Calculated properties

the aqueous cleavage of the Si-O bond of Si(OSiH3)F2-OSiH3 (a cluster model of SiO2) by H3PO4, 4 further explicit waters, etchant at 1 mol/L, associative path / ωB97M-V/SMD//B3LYP-D4 (remark: this method missed its lab check) / gas-phase electronic term ΔE‡_gas of the Gibbs energy of activation at 25 °C -44.2 kJ/mol / continuum solvation contribution to ΔG‡ at 25 °C 30.8 kJ/mol / ZPE part of the Gibbs barrier (25 °C) 6.7 kJ/mol / thermal correction to ΔH‡ at 25 °C (ZPE not included) -2.2 kJ/mol / entropy correction (-TΔS) to the Gibbs activation energy at 25 °C 64.4 kJ/mol